Computed values

Within PBE0-D3(BJ)//ωB97X-D3(BJ), the gas-phase dissociative ionization e⁻ + MoCl(NCMe)2 → MoCl(NCMe) + MeCN⁺ + 2 e⁻ (NCMe: acetonitrile) (remark: not checked against measurements; a ground state's spin is unsure) is found to have a thermochemical threshold at 0 K of 12.12 eV.

Within r2SCAN-D4//PBE0-D3(BJ), the gas-phase reaction La(iPr-fmd)3 + NH3 → La(NH2)(iPr-fmd)2 + HiPr-fmd (iPr-fmd: N,N'-diisopropylformamidinato) (remark: not checked against measurements) is found to have an enthalpy of reaction at 298 K of 106.1 kJ mol⁻¹.

Within DFT (r2SCAN), substitutional Ir on the Al site (Ir_Al) in CsCl-type AlRu (remark: not checked against measurements) is found to have an elastic dipole P, with Pij = P δij (positive for expansion of the host) of 4.0 eV.

an isolated pair of neutral Cl and As atoms (lowest electronic state found, classical scattering by the repulsive part of the potential, Cl striking As at rest, by laboratory energy) was studied in scalar-relativistic r2SCAN (remark: not checked against measurements), where its nuclear stopping cross-section Sn(E) at E = 147 eV equals 236 eV Å², its nuclear stopping cross-section Sn(E) at E = 442 eV equals 409 eV Å², its nuclear stopping cross-section Sn(E) at E = 1473 eV equals 679 eV Å² and its nuclear stopping cross-section Sn(E) at E = 4419 eV equals 978 eV Å².

Within rev-vdW-DF2, CH₃Cl(ads) → CH₃(ads) + Cl(ads) on C54-TiSi₂(131) (Si/Ti termination, a < b < c) (remark: this method missed its lab check) is found to have an energy barrier for the surface reaction from the adsorbed initial state of 0.58 eV and a saddle-point energy with respect to the gaseous reactant of -0.36 eV.

Within CCSD(T)//ωB97X-D3(BJ), Cl⁻ production by DEA to gas-phase AlCl₂(NC₄H₈) with AlCl(NC₄H₈) as the neutral fragment (ligand: pyrrolidino) (remark: not checked against measurements) is found to have a thermochemical threshold at 0 K of 1.58 eV.

Within HISS, a silicon monovacancy near the interface of Si₃N₄ with the (001) face of silicon (3.8 Å into the Si from interface 2, at a site bonded to 4 Si) (remark: one site in one model; shallow levels aren't counted; includes a wider rearrangement of the stack) is found to have a stable charge state at the Si VBM of 1 e and a q at EF = E_CBM of Si of -1 e.

the gas-phase dissociation NbCl4(SMe)⁺ → NbCl3(SMe) + Cl⁺ was studied in ωB97M-V//ωB97X-D3(BJ) (remark: not checked against measurements), where its E_diss at 0 K equals 7.00 eV.

Within RPBE on rescaled r2SCAN geometries, an extra O atom in amorphous Ti42Si8N50 (in one cell, at the most stable site, with nearby atoms Si 1.61, Ti 1.87, N 2.56 Å away, without zero-point energy) (remark: not checked against measurements; a learned potential made the glass) is found to have a solution energy per atom at the energetically most favourable site, relative to spin-triplet O₂(g) of -4.15 eV.

Within LAK + Boltzmann transport, Mo/Si-terminated A15 Mo3Si(100) roughened by a half-monolayer strip of its own atoms between two straight steps (steps about 14.7 Å apart, 143 Å² surface cell) (remark: the same calculation in r2SCAN missed its lab check on pure metals) is found to have a non-specularity 1 − p of electron scattering (0 if specular) of 0.515, a surface-scattering contribution to the resistivity–thickness product per surface, thick-film limit, averaged over current directions of 10.38 μΩ cm nm, a surface-scattering resistivity × thickness per surface of a thick film, for transport along the steps in the [010] direction of 4.04 μΩ cm nm and a thick-film resistivity increase times thickness per surface for current along [001], perpendicular to the steps of 16.76 μΩ cm nm.

Within scalar-relativistic CCSD(T), an isolated neutral Mn–Pt atom pair (lowest electronic state found, relative to the separate atoms) (remark: not checked against measurements; lacks spin-orbit coupling, which matters here) is found to have an interaction potential at an internuclear distance of 1.6 Å of 7.023 eV.

the elementary step AlH₂(N(CH₃)₂)* → AlH(N(CH₃)₂)* + H* over the W(110) slab was studied in harmonic transition-state theory on r2SCAN+rVV10//rev-vdW-DF2 (remark: the same calculation in rev-vdW-DF2 missed its lab check on barriers), where its log10 of the forward rate constant in s⁻¹ at 200 °C equals 12.7, its log10 of the forward rate constant in s⁻¹ at 300 °C equals 12.7, its log10 of the forward rate constant in s⁻¹ at 400 °C equals 12.8, its log10 kb (s⁻¹ per site, unit coverages) at 300 °C equals 10.6 and its log10 of the reaction probability per gas-surface collision at 300 °C equals 0.0.

Within DFT (r2SCAN), a Zn atom (bonded to 4 O; 2.86 Å from the defect) at an O vacancy holding one H (charge +1; as H on metal; the missing O was bonded to 3 In; nearest metals In at 2.1 Å, In at 2.1 Å, In at 2.2 Å, Zn at 2.9 Å and Ga at 3.4 Å) in non-crystalline InGaZnO₄ formed by cooling at 3 kelvin per picosecond (remark: not checked against measurements; a learned potential made the glass; without the cell's charged background, about 0.2 eV higher per unit of positive charge; with the core hole its sign may differ) is found to have an initial-state ΔBE(Zn 1s) vs. the Zn mean in the defect-free film of -0.34 eV and an initial-state contribution to the Zn 1s binding energy shift, referenced to the same atom with no defect present of 0.29 eV.

Within a mean-field microkinetic model on r2SCAN+rVV10//rev-vdW-DF2 (worse than guessing on published processes), Rh deposition on a Rh(111) substrate by thermal ALD with sequential CpRh(η2-C2H4)2 and CH₃OH exposures (doses: 10 Pa for 2 s then 100 Pa for 10 s, with 5 s purges) (remark: this model missed its lab check; the model has no sink for the precursor's carbon, so any that stays limits growth; the slab's lower magnetic state isn't used; no growth of Rh, with solid C favoured; that may be false, as this functional puts deposition too far uphill) is found to have a net Rh loading per cycle at T = 100 °C of 0.00 atoms/nm², a net Rh loading per cycle at T = 200 °C of 0.00 atoms/nm², a net Rh loading per cycle at T = 300 °C of 0.00 atoms/nm² and a net Rh loading per cycle at T = 400 °C of 0.00 atoms/nm².

Within DFT (r2SCAN), hcp Ru (11-23)[1-100] symmetric tilt grain boundary containing S (most stable site, one solute atom per 0.83 nm²) is found to have a r_min(S–Ru) measured from the solute of 2.38 Å, a Bader charge of the S solute of -0.58 e and a Voronoi atomic volume of segregated S of 14.1 Å3.

Within DFT (r2SCAN), the exchange of a host Zr atom with a neighboring Zr vacancy in SiZr (space group Cmcm) (3.38 Å jump with fractional vector -0.5, -0.21, -0.5) (remark: not checked against measurements) is found to have an energy barrier Eb of 3.32 eV.

an isolated pair of neutral N and Sb atoms (lowest electronic state found, relative to the separate atoms) was studied in scalar-relativistic r2SCAN (remark: not checked against measurements), where its interaction potential at an internuclear distance of 1 Å equals 63.25 eV, its interaction potential at an internuclear distance of 1.1 Å equals 38.56 eV, its interaction potential at an internuclear distance of 1.2 Å equals 21.84 eV, its interaction potential at an internuclear distance of 1.3 Å equals 11.04 eV, its interaction potential at an internuclear distance of 1.4 Å equals 4.311 eV and its interaction potential at an internuclear distance of 1.5 Å equals 0.309 eV.

The reaction NH3(g) → NH2* + H* (dissociative adsorption; NH2 goes to the Al adatom and H to the N rest atom) at an adatom and the nearest rest atom (bare Al and bare N) on bare AlN(000-1)-2×2 surface with Al adatoms (1.00 nm² cell) was studied in r2SCAN+rVV10, where its R(N-Al) in the transition-state geometry, new bond equals 1.96 Å, its R(H-N) in the transition-state geometry, new bond equals 1.46 Å, its d(N–H) at the TS (bond cleaved) equals 1.30 Å and its lower bound on the imaginary frequency of the transition state equals 1265 cm^-1.

C on N's site next to C on N's site in β-Si3N4 (space group P63/m) (charge -1, spin 1/2, on the N site with 3 Si at a mean 1.73 Å and the N site with 3 Si at a mean 1.73 Å, about C3h symmetry, nucleus: Si with 4 N at 1.70 to 1.74 Å, 4.3 Å from the atom with the most spin, mean of 3 alike) was studied in hybrid DFT (HSE06) (remark: this charge is never the stable one), where its N↑ − N↓ in the atom's Voronoi cell equals -0.001 electrons.

gaseous Co(CO)2(NO)(NCMe)⁻ (doublet, anion of: (acetonitrile)dicarbonyl(nitrosyl)cobalt) was studied in ωB97X-D3(BJ) (remark: the ion is at best metastable), where its Co(center)–C(ligand) distance equals 1.764 Å, its smallest cobalt–nitrogen internuclear separation (central atom to ligand) equals 1.834 Å, its center-to-ligand d_max(Co–N) equals 2.023 Å, its bond angle ∠(C–Co–C) equals 100 deg, its smallest C–Co–N bond angle equals 114 deg and its largest ∠C–Co–N equals 118 deg.

An O atom (bonded to 1 In and 2 Ga; 2.79 Å from the defect) at an O vacancy (charge +2; the missing O was bonded to 1 In, 1 Ga and 2 Zn; nearest metals Zn at 1.9 Å, Ga at 2.0 Å, In at 2.0 Å, Zn at 2.7 Å and Zn at 3.7 Å) in amorphous In-Ga-Zn oxide (In:Ga:Zn = 2:1:1) was studied in LAK on r2SCAN geometries (remark: such values missed their lab check; a learned potential made the glass; includes a lasting rearrangement of the glass), where its ¹⁷O C_Q equals 4.82 MHz.

Within rev-vdW-DF2, Co(CH3C(CH2)CH3)(tmeda)Cl adsorbed on Al/Co-terminated CoAl(110) (tmeda: tetramethylethylenediamine) (remark: this method missed its lab check; a bond is so stretched that an adsorbate may be little more than its pieces) is found to have an E_f [Co(s)/CH₄(g)/NH₃(g)/HCl(g)/H₂(g) references] of 6.84 eV.

Within PBEsol ΔSCF on r2SCAN+rVV10 geometries, an O atom (bonded to 3 Al of the surface) of the adsorbed product of the step MoO2Cl2 → MoOCl2* + O* on bare Al(111) (coverage 0.91 per nm²) (remark: not checked against measurements; the product may have lower forms) is found to have an O 1s binding energy shift relative to O bonded to Mo in gas-phase MoO₂Cl₂ (work function of the adsorbate-free surface added) of -3.21 eV.

Within r2SCAN with HSE06 band edges, substitutional H on the O site (H_O) in rutile GeO₂ (in the growth that favours it most, with chemical potentials relative to the elements of -0.71 eV for H and -2.73 eV for O) (remark: not checked against measurements) is found to have a defect formation energy at the valence band maximum (q = +1) of -0.53 eV, a defect formation energy at the valence band maximum (q = -1) of 7.57 eV and an E_form (EF at midgap) of 1.35 eV.

Within r2SCAN+rVV10//rev-vdW-DF2, the decomposition of NH₃* to NH₂* + H* over Mo(110) in the presence of coadsorbed cyclopentadienyl (Cp) at 1.7 nm⁻² (1.75 nm² cell) (remark: the same calculation in rev-vdW-DF2 missed its lab check on clean surfaces' barriers; the clean surface's cell may differ in width) is found to have a coverage-induced shift of the transition-state energy from its clean-surface value, both relative to the gas phase of 0.21 eV.

Within rev-vdW-DF2, an adlayer of CuCp on Al-terminated θ-CuAl2(001) (1.83 nm² cell) (remark: not checked against measurements; the surface itself rearranges) is found to have an E_f per adsorbate at 3.8 nm⁻² (average, referenced to Cu(s), CH₄(g) and H₂(g)) of 5.57 eV, an E_f per adsorbate at 4.4 nm⁻² (average, referenced to Cu(s), CH₄(g) and H₂(g)) of 5.68 eV, an E_f per adsorbate at 4.9 nm⁻² (average, referenced to Cu(s), CH₄(g) and H₂(g)) of 5.87 eV and an E_f per adsorbate at 5.5 nm⁻² (average, referenced to Cu(s), CH₄(g) and H₂(g)) of 5.99 eV.

the gas-phase reaction cyclo[C(CH2CH3)CH2CH2CH2CH] → cyclo[C(CH2CH3)CHCH2CHCH] + H2 was studied in PBE0-D3(BJ) (remark: the same calculation in ωB97M-V missed its lab check on main-group barriers), where its enthalpy barrier at 298 K for one step equals 234.6 kJ mol⁻¹ and its entropy of activation at 298 K and 1 bar for a single step equals -6 J/(mol K).

Within HSE06 on r2SCAN+rVV10 geometries, polar orthorhombic (Pca21) Hf0.5Zr0.5O2 with Ga on 6.25% of the cation sites and compensating vacancies on 1.56% of the O sites (stress-free, one quasi-random Hf15Zr15Ga2O63 cell, uniform polarization reversal with oxygen crossing the cation planes, through Pbcm) is found to have a theoretical band gap (at the transition state) of 4.91 eV.

Within hybrid DFT (HSE06), N on O's site in amorphous In-Ga oxide (In:Ga = 1:5) (at an O site originally bonded to Ga at 1.80 Å, Ga at 1.85 Å, Ga at 1.95 Å, Fermi level at the conduction band minimum, against ½N2 and ½O2) (remark: a learned potential made the glass; not checked against measurements, and a related check on crystals missed; one site in one model) is found to have an E^f (q = +1) of 6.77 eV and an E^f (q = -1) of 3.96 eV.

Within r2SCAN+rVV10, wurtzite Al₀.₆₇Sc₀.₃₃N with 8.33% Lu on the cation sublattice (stress-free, one quasi-random Al28Sc16Lu4N48 cell) (remark: not checked against measurements) is found to have an a-axis length of 3.319 Å and a unit-cell edge c of 5.005 Å.

Within hybrid DFT (HSE06), Sn on Si's site next to a vacancy of O in alpha-quartz SiO2 (space group P3221) (charge +1, spin 1/2, about C1 symmetry, nucleus: Si with 4 O at 1.60 to 1.62 Å, 3.31 Å from the atom with the most spin) (remark: this charge is never the stable one; the isotropic part lacks core polarization) is found to have a weakest principal silicon-29 hyperfine coupling of -20.8 MHz, a median-magnitude eigenvalue of A(²⁹Si) of -20.9 MHz and a silicon-29 hyperfine interaction along the principal axis of strongest coupling of -27.1 MHz.

Zr(NEtMe)4 adsorbed on fluorinated β-Ga2O3(010), with 2.9 terminal F and 8.7 bridging F per nm² (coverage 0.49 per nm², intact) was studied in r2SCAN+rVV10 (remark: not checked against measurements; the surface is metastable, as it has a lower form; a bond of the surface opens), where its energy of adsorption, negative when adsorption is favorable equals -3.67 eV.